According to HSE, a neutral vacant Ni site in NiRhTi₂Sb₂ in R3m (24-atom simulation cell) has a DOS within ~0.4 eV of EF of 0.207 states/eV per atom.

According to r²SCAN+SOC, an Au dopant on a Pd site in Ni₃PdSc₄ in R3̄m (substitution level 1/4) (remark: doubtful: it includes the strain energy of another functional's geometry) has a ΔE_sub of 0.10 eV.

At the GGA-PBEsol level, the (11-20) surface of Hf4C2AsTe in P-6m2 (5.1 Å film) shows a calculated energy band gap of 0.00 eV.

At the r²SCAN level, a B dopant on a Ge site in ordered Sn₀.₅Ge₀.₅O₂ in Cmmm (substitution level 1/8) shows a total magnetization of the cell of 1 μB and a maximum spin magnetic moment on a single atom of 0.362 μB.

According to HISS, an As dopant on a P site (site 3 of 3) in Al₂Ga₆N₅P₃ in Cm (substitution level 1/6) has a DOS within ~0.4 eV of EF of 0.010 states/eV per atom.

According to GGA-PBEsol, Ga2AlP2Sb in Imm2 has a calculated direct gap Eg,dir of 0.793 eV.

According to OFR2, Sn substituting for Al in Nb6PtAl in Pm-3 (1 in 4) has a DOS within ~0.4 eV of EF of 1.149 states/eV per atom.

At the HISS level, ReTl₂Cl₂Br₄ in C2/m (remark: not the ground state) shows a maximum spin magnetic moment on a single atom of 2.184 μB.